## rhombohedral Fe2S3 (space group R-3c), +1.6% biaxial strain in the (0001) plane
CHGNet 0.3.0 (machine-learned potential) results
volume: 13.9 A^3/atom

## ScAlO3 perovskite (space group Pnma), -2.4% biaxial strain in the (001) plane
PBE results
E_strained − E_unstrained: 15.32 meV/atom
mean in-plane stress (negative in compression): -10.71 GPa